Computed values

Calculations on the reaction CCN* → CN* + C* on Mo3Si(110) with non-spin-polarized r2SCAN+rVV10//rev-vdW-DF2 (remark: the same calculation in rev-vdW-DF2 missed its lab check; these minima needn't be the lowest) yield a forward barrier from the local minimum just before the transition state of 1.218 eV and a reverse barrier from the local minimum just after the transition state of 0.790 eV. Calculations on wurtzite AlN with B on 16.7% of the cation sites ((0001) film at -3% biaxial strain, one quasi-random Al40B8N48 cell, lowest unconstrained path found for polarization reversal in 48 formula units) with HSE06 on r2SCAN+rVV10 geometries yield a calculated band gap (at the transition state) of 5.2 eV. With ωB97M-V//ωB97X-D3(BJ), we obtain for the gas-phase dissociative electron attachment e⁻ + W(C2Me2)(CO)4 → W(CO)4⁻ + MeC≡CMe (C2Me2: 2-butyne) (remark: not checked against measurements) a thermochemical threshold energy at 0 K of 0.70 eV. With a collision-limit estimate on ωB97M-V//PBE0-D3(BJ), we obtain for the gas-phase reaction BCl(NH2)2 → BCl(NH2) + NH2 (remark: not checked against measurements) a log10 of an upper bound on the high-pressure rate constant in s⁻¹ (200 °C) of -41.4, a log10 of an upper bound on the high-pressure rate constant in s⁻¹ (300 °C) of -30.9 and a log10 of an upper bound on the high-pressure rate constant in s⁻¹ (400 °C) of -23.6. Calculations on the hydrolysis of the Si-Si bond in Si(OH)F2-SiH3 (a cluster model of silicon) in aqueous solution (associative mechanism, in pure water, 3 extra water molecules treated explicitly) with r2SCAN-D4/SMD//B3LYP-D4 (remark: this method missed its lab check) yield a Gibbs energy of the reactant complex relative to the separated reactants (25 °C) of 7.4 kJ/mol, a Gibbs energy of the first transition state relative to the separated reactants (Si-O forms and 2 H transfers, 25 °C) of 40.1 kJ/mol, a Gibbs energy of the intermediate relative to the separated reactants (adduct, 25 °C) of 22.5 kJ/mol, a Gibbs energy of the second transition state relative to the separated reactants (Si-Si breaks and 3 H transfers, 25 °C) of 84.3 kJ/mol and a Gibbs energy of the product complex relative to the separated reactants (25 °C) of -106.6 kJ/mol. Calculations on the association complex formed by MoOCl3 and Al(CH3)3 in the gas phase before they exchange ligands to yield MoO(CH3)Cl2 and Al(CH3)2Cl (doublet state) with PW6B95-D3(BJ)//ωB97X-D3(BJ) (remark: not checked against measurements) yield an enthalpy at 298 K relative to the separated reactants of -101.6 kJ/mol. With r2SCAN molecular dynamics, we obtain for the recoil ejection of As from the surface of clean GaAs(110) (outermost As atom with 3 As-Ga bonds to the surface, 7.916 eV recoil along the outward surface normal, 1.35 nm² cell, 0 K, single trajectory) a kinetic energy of the As along the normal (at 13.18 fs) of 6.98 eV, a kinetic energy of the As along the normal (at 24.25 fs) of 5.52 eV, a kinetic energy of the As along the normal (at 39.73 fs) of 3.66 eV, a kinetic energy of the As along the normal (at 58.73 fs) of 2.21 eV, a kinetic energy of the As along the normal (at 81.86 fs) of 1.34 eV and a kinetic energy of the As along the normal (at 109.38 fs) of 0.82 eV. Calculations on gaseous AlH(SiMe3)⁻ (singlet, anion of: hydrido(trimethylsilyl)aluminium) with ωB97X-D3(BJ) yield a Hirshfeld charge on the Al atom of -0.32 e, a Hirshfeld charge on the lone H on the central Al of -0.25 e and a Hirshfeld charge on the trimethylsilyl ligand of -0.43 e. With DFT-PBEsol, we obtain for Si,C-codoped wurtzite Al0.67Sc0.33N with 4.17% of the cation sites occupied by Si and 4.17% of the anion sites by C (zero external stress, random alloy modelled by one Al30Sc16Si2C2N46 SQS) (remark: the same calculation in HSE06 missed its lab check) a calculated band gap (counting any defect levels) of 2.1 eV. With CCSD(T)//PBE0-D3(BJ), we obtain for the gas-phase reaction TiI3 → TiI2 + I (remark: not checked against measurements) a reaction enthalpy at 298 K of 288.6 kJ/mol. With rev-vdW-DF2//r2SCAN+rVV10, we obtain for the reaction N-H* + MoO2(acac)2 → N-MoO2(acac)* + Hacac (MoO2(acac)2 = bis(acetylacetonato)dioxomolybdenum) at a full inhibitor layer of acetylacetone (enol) (bound by Hacac + NH2* → C5H7O2* + NH3; 3.4 per nm²), less one molecule per cell, on amorphous Si3N4 film surface with NH2 and NH site densities of 4.3 and 4.3 nm⁻², respectively (1.16 nm² periodic slab model) (remark: not checked against measurements; its edge-sharing tetrahedra may be unusually reactive; one patch of a glass that a learned potential made; the slab has a lower form) a transition-state energy (relative to the separated reactants) of 1.21 eV, a shift of the transition-state energy by the inhibitor (inhibited less uninhibited surface, each at its best site) of 1.54 eV, a reaction energy (from the separated reactants to the adsorbed products) of 0.26 eV and a reaction energy (from the separated reactants to the separated products) of 0.43 eV. With TASK on r2SCAN geometries, we obtain for SnO2 (P42/mnm) with Mo on 4.17% of the Sn sites (1.1×10²¹ cm⁻³) (periodic array of neutral dopants, at the undoped r2SCAN lattice, no spin-orbit coupling) (remark: not checked against measurements; one dopant per cell can't show mixed charge states) a number of free carriers per dopant in the host's bands of 0.00. Calculations on the gas-phase dissociation W(NtBu)(NMe2)2 → W(NtBu)(NMe2) + NMe2 with r2SCAN-D4//ωB97X-D3(BJ) (remark: not checked against measurements; a ground state's spin is unsure) yield a bond dissociation energy at 0 K of 3.83 eV. Calculations on the gas-phase ion-pair formation e⁻ + SnF2Cl → SnFCl⁺ + F⁻ + e⁻ with r2SCAN-D4//ωB97X-D3(BJ) (remark: not checked against measurements) yield a thermochemical threshold energy at 0 K of 9.94 eV. With DFT-r2SCAN, we obtain for interstitial C in rhodium silicide (P213, #198) a relaxation volume (216-site supercell) of 11.0 Å³, a distance from the defect atom to the nearest Si atom of 1.78 Å and a Bader charge of the C defect atom of -1.87 e. With ωB97M-V//ωB97X-D3(BJ), we obtain for the gas-phase dissociation MoO2Cl2(SMe2) → MoO2Cl(SMe2) + Cl (remark: not checked against measurements) a bond dissociation energy at 0 K of 3.22 eV. Calculations on the reaction MoH* → Mo* + H* on Si-terminated tetragonal MoSi2(112) with harmonic transition-state theory on r2SCAN+rVV10//rev-vdW-DF2 (remark: the same calculation in rev-vdW-DF2 missed its lab check on barriers; the barrier may be too low, as DFT didn't follow the whole path) yield a log10 of the forward rate constant in s⁻¹ (200 °C) of 5.0, a log10 of the forward rate constant in s⁻¹ (300 °C) of 6.4, a log10 of the forward rate constant in s⁻¹ (400 °C) of 7.5 and a log10 of the backward rate constant in s⁻¹ (300 °C, per site at unit coverages) of 6.0. With r2SCAN+rVV10, we obtain for the ligand transfer O* + Hhfac → O-H* + hfac*, which hands hfac to a top Co atom (originally bonded to 5 O) on clean CoO(100) surface (in-plane supercell area: 1.42 nm2) (remark: a structure isn't fully relaxed) a length of the new O-Co bond in the product of 2.20 Å and a length of the new H-O bond in the product of 0.98 Å. With r2SCAN+rVV10, we obtain for the polar Pca2₁ phase of ZrO2 with 6.25 cat.% Ge (zero external stress, random alloy modelled by one Zr30Ge2O64 SQS) (remark: not checked against measurements) a mean optical permittivity of 4.99. Calculations on aqueous-phase scission of the silicon–germanium bond in SiH(SiH3)2-GeH3 (a molecular model for SiGe) by the F⁻ ion (3 added explicit waters, c(etchant) = 1 mol/L, along the associative path) with r2SCAN-D4/SMD//B3LYP-D4 (remark: this method missed its lab check; ωB97M-V's barriers for Ge and SiGe are far above those from measured etch rates) yield a Gibbs energy barrier at 25 °C (largest rise from the reactants or any minimum reached first) of 100.6 kJ/mol and a log10 of the Eyring rate per bond in s⁻¹ (25 °C, 1 mol/L of etchant) of -4.8. With B3LYP-D4/C-PCM with no outer waters, we obtain for aqueous [B(C2H3O2)(OH)2] (trigonal planar, singlet, ligand bound by 1 carboxyl O; ligand, in any protonation state: acetate) a O-H bond length of the most positive H of 0.970 Å, a zero-point energy of 222.4 kJ/mol and a coordination number of B of 3. With DFT-r2SCAN, we obtain for SiGe:Al (F-43m, N_Al = 8.7×10²⁰ cm⁻³, 3.7% of Ge sites) (neutral dopants arranged periodically in an ordered alloy, fixed undoped r2SCAN cell, without spin-orbit interaction) (remark: not checked against measurements) a dopant scattering potential for holes (rms matrix element times cell volume, between states 0.65 Å⁻¹ apart and 0.43 eV from the band edge) of 42 eV Å³. Calculations on the reaction Cl* + SiH3Me → H* + SiH2MeCl (SiH3Me = methylsilane) on Si(100)-(2×1):Cl with one Cl per dimer atom (1.18 nm² periodic slab model) with r2SCAN+rVV10 (remark: not checked against measurements) yield a reaction energy (from the separated reactants to the adsorbed products) of -0.11 eV and a reaction energy (from the separated reactants to the separated products) of -0.13 eV. With ωB97M-V/SMD//B3LYP-D4, we obtain for the attack of the F⁻ ion on SiH(SiH3)2–Br (a cluster mimicking halogen-etched silicon) with Si–Br bond cleavage under aqueous conditions (3 added explicit waters, c(etchant) = 1 mol/L, along the associative path) (remark: this method missed its lab check) an electronic energy of the reactant complex relative to the separated reactants of -30.2 kJ/mol, an electronic energy of the intermediate relative to the separated reactants (adduct) of -112.7 kJ/mol and an electronic energy of the product complex relative to the separated reactants of -118.5 kJ/mol.